- amorphous oxide of Ga and Zn in the atomic ratio 2:1, O atom (bonded to 3 Ga; to 2 Ga and 1 Zn without the defect; 3.74 Å from the defect) at an O vacancy (charge +2; the missing O was bonded to 2 Ga and 1 Zn; nearest metals Ga at 2.3 Å, Ga at 2.5 Å, Ga at 2.6 Å, Zn at 3.1 Å and Ga at 3.4 Å): LAK on r²SCAN geometries (remark: such values missed their lab check; a learned potential made the glass) ¹⁷O NMR quadrupolar coupling parameter C_Q -4.70 MHz
- the gas-phase protolysis RuCp2 + CH3C(O)OH → Ru(CH3C(O)O)Cp + CpH: transition-state theory with Eckart tunneling on PBE0-D3(BJ)//ωB97X-D3(BJ) (remark: the same calculation in ωB97M-V missed its lab check on rates) log10 k_HPL at 100 °C (k in cm³/molecule/s) -41.6, log10 k_HPL at 200 °C (k in cm³/molecule/s) -35.7, log10 k_HPL at 300 °C (k in cm³/molecule/s) -31.9, log10 k_HPL at 400 °C (k in cm³/molecule/s) -29.2
- substitutional N on an O site near the amorphous HfO2/amorphous In3GaZn2O8 interface, d = 2.6 Å from interface 1 into a-In3GaZn2O8, first shell 3 In / 1 Zn: HSE06 hybrid DFT (remark: one site in one model; the glass itself may hold the carrier; includes a wider rearrangement of the stack; not converged with the cell's size; its depth differs with its charge; this method missed its lab check; includes rebonding) vertical trap level ET − EV(a-In3GaZn2O8) for charge +4 → +5 -0.14 eV, E(q = +5, geometry of q = +4) − E(q = +5, relaxed geometry) 1.88 eV, ΔQ between the relaxed geometries of charge states +5 and +4 13.0 amu^½ Å
- perovskite BaZrO3 with 1 Y for Zr and 1 interstitial H in 8 formula units, lowest arrangement found, stress-free, space group P1: HSE06 on r²SCAN+rVV10 geometries (remark: not checked against measurements) computed Eg 4.73 eV
- Si2Cl6 adsorbed on GaN(0001), with OH on three in four of the top Ga atoms and H2O on the rest, coverage 0.95 per nm², reacted: split into Si2O2H2Cl4 (with H2O2 from the surface, unbound) and 2 × Cl (on Ga), 2 Si-Cl bonds opened: r²SCAN+rVV10 (remark: not checked against measurements; the slab has an unscreened polarization field; the surface is metastable, as it has a lower form; other products may be lower) energy change on reactive adsorption of the gas-phase molecule (negative if exothermic) -2.22 eV
- clean (110) surface of molybdenum, O atom (in C14H20HfO; bonded to C and Hf) of reacted Hf(MeCp)2Me(OMe) (rearranged), coverage = 0.65/nm2: r²SCAN on r²SCAN+rVV10 geometries (remark: other products may be lower) Bader effective charge of oxygen in the ground state -1.20 e, QTAIM charge of O in the presence of the core hole, including the hole's charge -0.71 e, change in adsorbate Bader electron population from the ground state to the core-hole state (overestimates electron transfer) 0.78
- 4H-silicon carbide, point defect Be_{C}, 4H polytype, charge +1, spin 3/2, on the quasi-cubic site of C, about C3v symmetry, nucleus: Si with 4 C at 1.87 to 1.89 Å, 4.79 Å from the atom with the most spin, mean of 6 alike: DD-PBE0 on HSE06 geometries (remark: this charge is never the stable one) ∫(ρ↑ − ρ↓) dV over the atom's Voronoi cell 0.014 electrons
- gas-phase dissociation SeMe(OtBu) → Se(OtBu) + CH3: r²SCAN-D4//ωB97X-D3(BJ) (remark: not checked against measurements) bond dissociation energy at 0 K 2.30 eV
- vapor-phase conversion of MoF5 and SiH2Cl2 into MoHF4 and SiHCl2F by exchange of ligands: transition-state theory with Eckart tunneling on ωB97M-V//ωB97X-D3(BJ) (ωB97X-V for some structures) (remark: not checked against measurements) log10 k_HPL at 100 °C (k in cm³/molecule/s) -20.8, log10 k_HPL at 200 °C (k in cm³/molecule/s) -19.7, log10 k_HPL at 300 °C (k in cm³/molecule/s) -18.9, log10 k_HPL at 400 °C (k in cm³/molecule/s) -18.3
- a shorted capacitor of polar (Pca21) Hf0.5Zr0.5O2 (001) on Ti-ended TiN(111) and under Al(111), 8 cation planes thick, ordered alloy, rock-salt TiN and fcc Al strained to fit the film, abrupt single-domain model, polarization counted from cubic fluorite, polarized away from the top interface, at the interface that the polarization points away from: r²SCAN+rVV10 (remark: not checked against measurements; the top electrode is strained by up to 6.9%; an electrode reconstructed; the film became distorted at an interface) N_contacts/A for O(film)–Al(electrode) 7.6 per nm², d_min(O_film–Al_electrode) 1.78 Å, mean separation of film O and electrode Al atoms in contact across the interface 1.79 Å, N_contacts/A for Zr(film)–Al(electrode) 11.4 per nm², d_min(Zr_film–Al_electrode) 3.32 Å, mean separation of film Zr and electrode Al atoms in contact across the interface 3.40 Å
- pristine β-Si3N4(0001), Si atom (in C2H8NSi; bonded to 2 H and N, and to N of the surface) of reacted SiH3(NMe2) (split into C2H8NSi (on N and Si) and H (on Si)), coverage = 0.67/nm2: HSE06 ΔSCF on r²SCAN+rVV10 geometries (remark: its lab check passed, but had no case like this; the surface is metastable, as it has a lower form; other products may be lower) binding energy Eb of the silicon 2p3/2 level with respect to the vacuum level of the surface without adsorbates (calibrated to one measured line) 107.48 eV, Si 2p3/2 relative binding energy (substrate line set to zero) 0.67 eV
- insertion Ti(CH3)Cl3(g) + SiF2(g) → Ti(SiF2CH3)Cl3(g): ωB97M-V//ωB97X-D3(BJ) quantum tunnelling correction factor at 100 °C from the Eckart model for the highest transition state 1, quantum tunnelling correction factor at 200 °C from the Eckart model for the highest transition state 1, quantum tunnelling correction factor at 300 °C from the Eckart model for the highest transition state 1, quantum tunnelling correction factor at 400 °C from the Eckart model for the highest transition state 1